Calculated properties

compound & space group & system & functional & remark & result \\
\hline
LiPd$_5$As (lithium palladium arsenide) & P4/mmm & - & optB86b-vdW & doubtful & D(E) averaged from about 0.2 eV below to about 0.2 eV above E$_F$ 0.465 states/eV per atom \\
InGaAsSb & P4mm & +1.5% biaxial strain in the (001) plane & PBEsol & - & D(E) averaged from about 0.2 eV below to about 0.2 eV above E$_F$ 0.373 states/eV per atom; Fermi velocity averaged over the Fermi surface 8.095 10⁵ m/s; ħω_p (directional average) 5.497 eV; bare in-plane plasma frequency ω$_p$,ab 6.520 eV; intraband plasma frequency ω$_p$ (E ∥ c) 2.373 eV; direction-averaged ρλ 15.05 10⁻¹⁶ Ω m² \\
Ti$_4$Al intermetallic & I4/m & - & optB88-vdW & - & D(E) averaged from about 0.2 eV below to about 0.2 eV above E$_F$ 1.359 states/eV per atom \\
Sr$_2$CuO$_3$ (strontium copper oxide) & Immm & - & HSE06 & - & D(E) averaged from about 0.2 eV below to about 0.2 eV above E$_F$ 0.087 states/eV per atom \\
A15 Ta & - & - & r2SCAN-L & - & D(E) averaged from about 0.2 eV below to about 0.2 eV above E$_F$ 0.828 states/eV per atom \\
Sc2MoZn & P4/mmm & - & PBEsol & - & D(E) averaged from about 0.2 eV below to about 0.2 eV above E$_F$ 1.156 states/eV per atom; Fermi velocity averaged over the Fermi surface 3.624 10⁵ m/s \\
HgGeSb2 & R-3m & on the lattice of InGeSb2 & LDA & - & D(E) averaged from about 0.2 eV below to about 0.2 eV above E$_F$ 0.507 states/eV per atom; Fermi velocity averaged over the Fermi surface 10.05 10⁵ m/s \\
Nb8Pd & I4/mmm & - & BLYP & - & D(E) averaged from about 0.2 eV below to about 0.2 eV above E$_F$ 0.922 states/eV per atom \\
Ti4InSnC2 & P-6m2 & on the lattice of Ti4InAlC2 & r2SCAN & - & D(E) averaged from about 0.2 eV below to about 0.2 eV above E$_F$ 0.358 states/eV per atom \\
Mn$_2$CoGa intermetallic & P4mm & at the lattice parameters of Mn$_2$CoAl & PBEsol & doubtful & D(E) averaged from about 0.2 eV below to about 0.2 eV above E$_F$ 0.467 states/eV per atom; Fermi velocity averaged over the Fermi surface 1.938 10⁵ m/s; spin polarisation of the electronic states near the Fermi level 73.61 %; largest atomic spin magnetic moment 2.230 Bohr magnetons \\
Ti3W2Al & P4/mmm & - & HSE06 & - & D(E) averaged from about 0.2 eV below to about 0.2 eV above E$_F$ 0.643 states/eV per atom \\
Mn$_2$PdGe (manganese palladium germanide) & P4/mmm & - & HSE03 & - & D(E) averaged from about 0.2 eV below to about 0.2 eV above E$_F$ 0.318 states/eV per atom; spin polarisation of the electronic states near the Fermi level -5.11 %; largest atomic spin magnetic moment 4.338 Bohr magnetons \\